Nb3Ni2 [No. 139] by HSE12s => density of states within about 0.4 eV of the Fermi energy 0.721 states/eV per atom
KCr5S8 [No. 12], neutral S vacancy (site 2 of 4), 28-atom host supercell, chemical potentials taken from the elemental phases by r2SCAN+rVV10 (remark: not the ground state; doubtful: it includes the strain energy of another functional's geometry) => ΔEf 3.95 eV
Ta5VC3 [P3m1], neutral Ta vacancy (site 3 of 5), 36-atom cell by MS1 => density of states within about 0.4 eV of the Fermi energy 0.421 states/eV per atom
ZrS2Br2 [No. 12], 2D slab, 3-layer slab by DFT (LDA) => CBM depth below vacuum 4.74 eV
TaV2Co5 [No. 139] by DFT-PBEsol => density of states within about 0.2 eV of the Fermi energy 1.023 states/eV per atom, Voigt–Reuss–Hill shear modulus 112.9 GPa, polycrystalline Young's modulus (Hill) 295.8 GPa, single-crystal elastic constant C11 345.5 GPa, single-crystal elastic constant C12 225.5 GPa, single-crystal elastic constant C13 202.6 GPa
TiCoSi [No. 157], Rh dopant on a Ti site, site fraction 1/9 by SCAN+rVV10 (remark: doubtful: it includes the strain energy of another functional's geometry) => ΔE_sub 0.38 eV
Ti2RuB2 [No. 127] by DFT-r2SCAN => density of states within about 0.4 eV of the Fermi energy 0.232 states/eV per atom
NbW [P4/nmm], (001) surface, 6.5 Å film by DFT-r2SCAN => work function Φ 3.92 eV